DFT results

WCr2 (Fd-3m), neutral Cr vacancy (VCr), 24-atom host supercell | optPBE-vdW | average DOS within approximately ±0.4 eV of the Fermi level 1.192 states/eV per atom